Within RPBE//r2SCAN+rVV10, the reaction Zr(OCH3)2* + F* + Si(CH3)3(OCH3)(g) → Zr(OCH3)3* + SiF(CH3)3(g) at the added Zr atom (originally bonded to 6 F) on β-ZrF₄(100) with one extra ZrF₄ unit (1.54 nm² cell) (remark: not checked against measurements) is found to have a reaction energy of the ligand's uptake of -0.50 eV.